tetragonal AgIn₃ (space group P4/mmm, #123) was studied in PBE, where its theoretical band gap equals 0.00 eV.

Within HSE06, monoclinic HfPtSe₄ (space group P2₁/m, #11) is found to have a theoretical band gap of 1.14 eV.